When an In atom (neighbours O at 2.05, 2.07, 2.18, 2.19 and 2.23 Å; nearest metal In at 3.14 Å; 2.35 Å from the defect) at an O vacancy (charge +2; the missing O was bonded to 3 In; nearest metals In at 2.3 Å, In at 2.4 Å, In at 3.0 Å, Ga at 3.5 Å and In at 3.6 Å) in a-InGaZnO₄ at a low density of 5.53 g/cm³ is calculated with LAK on r2SCAN geometries (remark: such values missed their lab check, which had only other elements; a learned potential made the glass; includes a lasting rearrangement of the glass; the sign means little, as η is near 1), the ¹¹⁵In NMR quadrupolar coupling parameter C_Q is -158 MHz and the quadrupole asymmetry parameter η is 0.92.